{"formula": "RbGeAs", "sg": "P3m1", "xc": "PBEsol+D3", "remark": "doubtful: the gap is so narrow that the bands may be inverted", "effective mass of electrons [mₑ]": 0.53}
{"formula": "K2MgZrS4", "sg": "#10", "xc": "mBJ", "remark": "doubtful", "effective mass of electrons [mₑ]": 0.84}
{"formula": "InGa2B2P5", "sg": "#160", "xc": "r²SCAN", "remark": "doubtful", "effective mass of electrons [mₑ]": 0.25}
{"formula": "Ba3Sc2Cu2O5S2", "sg": "#139", "xc": "vdW-DF-C09", "effective mass of electrons [mₑ]": 0.44}